{"formula": "orthorhombic Cu2CaGeS2Te2", "sg": "#42", "xc": "HSE06 hybrid DFT", "heat of formation [eV atom⁻¹]": -0.70}
{"formula": "Mn3Co", "sg": "Pm-3m", "xc": "mBEEF", "remark": "doubtful", "near-Fermi-level density of states (DOS, window half-width ≈ 0.2 eV) [states/eV per atom]": 1.190, "mean Fermi speed [10⁵ m/s]": 3.243}
{"formula": "trigonal Mn-Pt-Ga compound MnPt3Ga2", "sg": "#164", "xc": "r2SCAN meta-GGA", "remark": "not the ground state", "lowest zone-center optical phonon frequency (negative if imaginary) [cm⁻¹]": 72.05}
{"formula": "monoclinic TlIn4Br3I2", "sg": "#12", "xc": "DFT-LDA", "calculated E_gap [eV]": 0.74}
{"formula": "Sc2S3", "sg": "R-3c", "xc": "DFT (PBEsol)", "static εr": 23.0}
{"formula": "orthorhombic barium strontium oxide (Ba3Sr4O7)", "sg": "#71", "case": "-2.4% uniaxial strain along [001]", "xc": "r2SCAN meta-GGA", "a-axis length [Å]": 3.793, "lattice constant b [Å]": 5.362, "unit-cell parameter c [Å]": 25.83, "D_calc [g/cc]": 5.527, "average nearest-neighbor distance [Å]": 2.598, "shortest Sr–neighbor distance in the first coordination shell [Å]": 2.508}
{"formula": "tetragonal In-Pd-Cu-Sn compound InPdCu2Sn8", "sg": "#139", "xc": "MACE-MPA-0 (machine-learned potential)", "mean atomic volume [Å³/atom]": 25.3}
{"formula": "tetragonal ZnCN2 (zinc cyanamide)", "sg": "#122", "xc": "r2SCAN meta-GGA", "remark": "without LO-TO splitting", "top zone-centre optical mode [cm⁻¹]": 2109}
{"formula": "ZnInAl", "sg": "P4/nmm", "xc": "DFT (PBEsol)", "remark": "without LO-TO splitting", "top zone-centre optical mode [cm⁻¹]": 269}
{"formula": "tetragonal Ag2HgGeTe4", "sg": "#121", "case": "+0.5% biaxial strain in the (100) plane", "xc": "optPBE-vdW", "strain energy [meV per atom]": 0.156, "average in-plane stress (σxx + σyy)/2 (tensile > 0) [GPa]": 0.166}
{"formula": "orthorhombic CN", "sg": "#58", "case": "-4.5% biaxial strain in the (010) plane, other dimensions held", "xc": "mBEEF", "strain energy [meV per atom]": 99.03, "average in-plane stress (σxx + σyy)/2 (tensile > 0) [GPa]": -61.05}
{"formula": "YNi3Cu2", "sg": "P6/mmm", "case": "-0.75% biaxial strain in the (0001) plane", "xc": "r2SCAN meta-GGA", "lowest zone-center optical phonon frequency (negative if imaginary) [cm⁻¹]": 61.76}
{"formula": "tetragonal Ti-W-Ir compound Ti4WIr3", "sg": "#139", "xc": "r2SCAN meta-GGA", "calculated E_gap [eV]": 0.00}
{"formula": "Y4Ti4Si3Ge", "sg": "I4mm", "xc": "DFT (PBEsol)", "near-Fermi-level density of states (DOS, window half-width ≈ 0.4 eV) [states/eV per atom]": 1.084, "shear modulus (VRH average) [GPa]": 49.50, "polycrystalline Young's modulus (Hill) [GPa]": 126.7, "ω_max(Γ) of the simulation cell [cm⁻¹]": 312.2, "mixing energy relative to YTiGe and YTiSi in the P4/nmm structure [meV per atom]": -0.199, "Voigt-Reuss-Hill Poisson ratio ν_VRH": 0.279}
{"formula": "rhombohedral SrSbO3", "sg": "#148", "xc": "BLYP", "remark": "doubtful: it includes the strain energy of another functional's geometry", "heat of formation [eV atom⁻¹]": -1.97}
{"formula": "tetragonal yttrium hafnium arsenide (YHfAs)", "sg": "#129", "xc": "r²SCAN-L", "heat of formation [eV atom⁻¹]": -0.96}
{"formula": "hexagonal Nb-Ru-Co compound NbRu3Co2", "sg": "#187", "xc": "r2SCAN meta-GGA", "D_calc [g/cc]": 10.55, "average nearest-neighbor distance [Å]": 2.575, "a-axis length [Å]": 2.702, "unit-cell parameter c [Å]": 12.80, "average distance from the Nb site to its 12 nearest neighbors [Å]": 2.763}
{"formula": "monoclinic Ca4PCl5", "sg": "#12", "case": "-2% uniaxial strain along [100]", "xc": "DD-PBE0", "calculated E_gap [eV]": 3.90}
{"formula": "monoclinic La-Rh-Ag compound La2Rh2Ag", "sg": "#10", "case": "+2.4% biaxial strain in the (001) plane", "xc": "HSE06 hybrid DFT", "mean atomic volume [Å³/atom]": 24.5}
{"formula": "LaYMn2Fe2P4", "sg": "C222", "xc": "DFT (PBEsol)", "incompressibility [GPa]": 142}
{"formula": "rhombohedral Ga7P5As2", "sg": "#160", "xc": "r2SCAN meta-GGA", "remark": "without LO-TO splitting", "top zone-centre optical mode [cm⁻¹]": 387}
{"formula": "trigonal Ni-Ga-Al compound Ni2Ga2Al", "sg": "#164", "case": "+1% biaxial strain in the (0001) plane, other dimensions held", "xc": "PET-OMAD-S (machine-learned potential)", "lowest zone-center optical phonon frequency (negative if imaginary) [cm⁻¹]": 134.3}
{"formula": "monoclinic YAgGe2S4", "sg": "#10", "xc": "HSE06 hybrid DFT", "calculated E_gap [eV]": 1.13}
{"formula": "tetragonal ordered Hf0.5Ti0.5SiS4", "sg": "#119", "xc": "GLLB-SC", "electron band mass [m₀]": 2.15}